{"compound": "Au2InAl3", "space_group": "P-4m2", "system": "Ge substituting for In (Ge_{In}), 1 in 4", "method": "vdW-DF3-opt2", "substitution energy [eV]": 0.30}